First-principles data

Q: What does rev-vdW-DF2//r2SCAN+rVV10 give for the reaction [C4H4N]* + MoO2Cl2 → Cl* + [C4H4N]MoO2Cl* at a full inhibitor layer of pyrrole (bound by pyrrole → C4H4N* + ½ H2; 3.9 per nm²), less one molecule per cell, on clean TiN(100) (slab cell with a surface area of 1.78 nm²) (remark: not checked against measurements; in the adsorbed product the ligand only bridges to the surface)?
A: The reaction energy (from the separated reactants to the adsorbed products) is -3.12 eV.

Task: estimate the HSE06-D3(BJ)//r2SCAN+rVV10 result for the reaction O-[C3H9Si]* + HfCp(OMe)3 → O-Hf(C5H5)(OMe)2* + [C3H9Si]OMe (HfCp(OMe)3 = (cyclopentadienyl)trimethoxohafnium) at a full inhibitor layer of (dimethylamino)trimethylsilane (bound by SiMe3(NMe2) + H* → SiC3H9* + C2H7N; 2.5 per nm²), less one molecule per cell, on amorphous HfO<sub>2</sub> with 6.7×10¹⁴ OH/cm² (slab cell with a surface area of 1.19 nm²) (remark: not checked against measurements; one patch of a glass that a learned potential made).
Answer: reaction energy (from the separated reactants to the adsorbed products) -1.19 eV and reaction energy (from the separated reactants to the separated products) -1.15 eV

Task: estimate the rev-vdW-DF2//r2SCAN+rVV10 result for the reaction [C7H5O2]* + Ru(tmm)(CO)3 → [C7H5O2]Ru(tmm)(CO)2* + CO (Ru(tmm)(CO)3 = tricarbonyl(trimethylenemethane)ruthenium) at a full inhibitor layer of benzoic acid (bound by PhCOOH + OH* → C7H5O2* + H2O; 3.4 per nm²), less one molecule per cell, on amorphous SiO2 with 4.1 OH per nm² (1.45 nm² cell) (remark: not checked against measurements; one patch of a glass that a learned potential made; the slab has a lower form).
Answer: reaction energy (from the separated reactants to the adsorbed products) 0.60 eV and reaction energy (from the separated reactants to the separated products) 0.72 eV

Task: estimate the r2SCAN+rVV10 result for the reaction MoCl5 → MoCl4* + Cl* at a full inhibitor layer of aniline (bound by aniline → C6H6N* + ½ H2; 3.9 per nm²) on pristine Cu(100) (slab cell with a surface area of 1.01 nm²) (remark: not checked against measurements; the inhibitors move aside, over an unknown barrier).
Answer: reaction energy (from the separated reactants to the adsorbed products) -1.90 eV

Q: What does HSE06-D3(BJ)//r2SCAN+rVV10 give for the reaction Ru(dmbd)(CO)2* + H2 → RuH(CO)2(dmbd·H)* on amorphous MoO3 with 4.1 OH per nm² (a model of molybdenum's native oxide), carrying the product of Ru(dmbd)(CO)3 → Ru(dmbd)(CO)2* + CO (slab cell with a surface area of 1.46 nm²) (remark: not checked against measurements; one patch of a glass that a learned potential made; the precursor's own reaction is doubtful)?
A: The reaction energy (from the separated reactants to the adsorbed products) is -0.22 eV.

Q: What does rev-vdW-DF2//r2SCAN+rVV10 give for the reaction MoCl5 → MoCl5* (between the inhibitors) at a full inhibitor layer of CF3C2H4SH (bound by CF3C2H4SH → C3H4SF3* + ½ H2; 6.1 per nm²), less one molecule per cell, on pristine W(110) (slab cell with a surface area of 1.48 nm²) (remark: not checked against measurements; the inhibitors move aside, over an unknown barrier; the reference layer relaxed to a lower form)?
A: The reaction energy (from the separated reactants to the adsorbed products) is -2.57 eV.